Task: estimate the r2SCAN+rVV10 result for a surface Si atom (bonded to 3 Co and 2 Si, and to N of the adsorbate; level with the adsorbate-free surface's top heavy atom; one of 3 alike) beside intact adsorbed Ti(NMe2)4 on (111)-oriented CoSi2 with a bare surface ending in the atomic planes Si, Co, Si (coverage 0.91 per nm²).
Answer: minimum bond distance r_min(Si–Co) 2.27 Å, Si-Co bond length (max) 2.29 Å, d_min(Si–Si) 2.59 Å, longest Si–Si bond length 2.61 Å and distance from surface Si to the bonded N atom of the adsorbate 1.85 Å